DFT results

orthorhombic RuYB<sub>4</sub> in #55 by r2SCAN => mean Bader basin volume (Y) 12.4 Å³, mean Bader basin volume (Ru) 14.1 Å³, mean Bader basin volume (B) 8.6 Å³
monoclinic MnMoY<sub>2</sub>Si<sub>2</sub>C in #8 by r2SCAN => plasma frequency 1.72 eV, rms Fermi velocity 2.08 ×10⁵ m/s, resistivity times mean free path 36.2 ×10⁻¹⁶ Ω m², lowest plasma frequency 1.15 eV, highest plasma frequency 2.34 eV, resistivity times mean free path along best axis 20.1 ×10⁻¹⁶ Ω m²
monoclinic Pd<sub>2</sub>Ni<sub>2</sub>Zr<sub>2</sub>HfAs<sub>4</sub> in #6 by r2SCAN => plasma frequency 1.06 eV, rms Fermi velocity 2.55 ×10⁵ m/s, resistivity times mean free path 119 ×10⁻¹⁶ Ω m², lowest plasma frequency 0.86 eV, highest plasma frequency 1.15 eV, resistivity times mean free path along best axis 95.8 ×10⁻¹⁶ Ω m²
AgCuNiF6 in P-31c by HSE06 => calculated band gap 1.2 eV
tetragonal Sn<sub>3</sub>PdSr in #107 by r2SCAN => absorption of a small sphere in water (400 to 700 nm) 13 μm²/μm³, absorption of a small sphere in water (700 to 1350 nm) 5.7 μm²/μm³
Sc3Zn2In3 in P-62m by r2SCAN => electrons per atom (filled shells, Sc 3d) 2.0, band centre from the Fermi level (filled shells, Sc 3d) -1.60 eV, electrons per atom (filled shells, Zn 3d) 9.9, band centre from the Fermi level (filled shells, Zn 3d) -7.59 eV, electrons per atom (filled shells, In 5s) 1.2, band centre from the Fermi level (filled shells, In 5s) -5.95 eV
Sc3MoMn8 in P1 by r2SCAN (remark: metallic, and in good metals electrons carry most of the heat) => bulk over shear modulus 1.13, longitudinal sound speed 5.20 km/s, transverse sound speed 3.31 km/s, mean sound speed 3.64 km/s, Debye temperature 430 K, minimum lattice thermal conductivity 1.0 W/(m K)
Pd3V2S8 in P-3m1 by r2SCAN+rVV10 => gap slope with pressure -118 meV/GPa, calculated gap slope with log volume 2.43 eV, calculated least direct gap slope with log volume 1.11 eV, hydrostatic bulk modulus 20.5 GPa
Y2Pt6GaB in R-3m by r2SCAN => states at Fermi level with spin-orbit coupling 0.19 per eV per atom
orthorhombic CrZrP in #62 by r2SCAN => states at the Fermi level per eV per atom of its element (Zr 4d) 0.31, states at the Fermi level per eV per atom of its element (Cr 3d) 0.36, states at the Fermi level per eV per atom of its element (P 3p) 0.044
YAg(SeO4)2 in R-3 by r2SCAN => elastic constant (C15) -0.3 GPa
La2Ni4ZnSi3 in P-4m2 by r2SCAN => nearest neighbours (Ni–Si) 2.36 Å, nearest neighbours (Ni–Zn) 2.41 Å, nearest neighbours (La–Ni) 3.14 Å